Simulation summary

| Compound | Symmetry | Theory | Interband contribution to ε_2 at 3 eV | Interband contribution to ε_2 at 5 eV |
|---|---|---|---|---|
| cubic Sr6Sn2NSe | Fm-3m | r²SCAN+rVV10 | 16 | 2.6 |